DFT results

- Hf2ZrN (R-3m): DFT-r2SCAN weighted surface energy of the Wulff shape 1.844 J/m², equilibrium morphology flatness 1, elongation of the Wulff shape 1.07, sphericity Ψ of the equilibrium particle shape 0.93, formation energy at a particle size of 5 nm -0.708 eV atom⁻¹
- Ti3GaO (Cmcm): DFT (LDA) weighted surface energy of the Wulff shape 2.201 J/m², Wulff area ratio A_{hkl}/A_total for the dominant form 37 %, equilibrium morphology flatness 1, elongation of the Wulff shape 1.1, sphericity Ψ of the equilibrium particle shape 0.94, formation energy at a particle size of 5 nm -1.334 eV atom⁻¹